Within DFT (PBEsol), AgGaSeS (I212121, No. 24) is found to have a mean electron mass of 0.08 electron masses.
Within PBE+D3, PbSrF2I2 (R-3m, No. 166) is found to have a mean electron mass of 1.41 electron masses.
zinc-blende beryllium sulphide (uniaxial strain ∥ [001]: -3%) was studied in PBEsol+D3(BJ)-ATM, where its mean electron mass equals 0.36 electron masses.
α-germanium(IV) nitride was studied in mBJ, where its mean electron mass equals 0.31 electron masses.
Within GLLB-SC, Cs2AgYCl6 (Fm-3m) (remark: doubtful) is found to have a mean electron mass of 0.56 electron masses.
Within DFT (PBEsol), WMo3S7Se (P3m1, No. 156) is found to have a mean electron mass of 0.66 electron masses.
Zr3GeO8 (Pmmm) (+1% uniaxial strain along [010]) was studied in LAK, where its mean electron mass equals 0.38 electron masses.
In the lab, In2O3 (Ia-3) shows an electron mass of 0.3 m_e (density-of-states). c-indium(III) oxide was studied in DFT (PBE), where its mean electron mass equals 0.16 electron masses.